First-principles data

r2SCAN predicts that monoclinic PtRh2Ru3 (C2/m, No. 12) has a plasma frequency of 6.86 eV, a rms Fermi velocity of 4.86 ×10⁵ m/s, a resistivity times mean free path of 5.54 ×10⁻¹⁶ Ω m², a lowest plasma frequency of 6.32 eV, a highest plasma frequency of 7.12 eV and a resistivity times mean free path along best axis of 5.04 ×10⁻¹⁶ Ω m².
r2SCAN predicts that Ba3CaMg4 (P4/mmm) has a permittivity at 633 nm (ε1) of -3.3 and a permittivity at 633 nm (ε2) of 13.
r2SCAN predicts that orthorhombic Zn3AgLa (Cmcm, No. 63) has an elastic constant (C11) of 106 GPa, an elastic constant (C12) of 61.5 GPa, an elastic constant (C13) of 65.3 GPa, an elastic constant (C22) of 105 GPa, an elastic constant (C23) of 61.8 GPa and an elastic constant (C33) of 92.2 GPa.
r2SCAN predicts that Zr2Pd4GaAl (P-3m1) has a field gradient Vzz (Zr) of -6.92 ×10²¹ V/m², a field gradient's asymmetry (Zr) of 0.00, a quadrupole coupling size (Zr) of 29.4 MHz, a highest NQR line (Zr) of 8.83 MHz, a field gradient Vzz (Ga) of 11.0 ×10²¹ V/m² and a field gradient's asymmetry (Ga) of 0.00.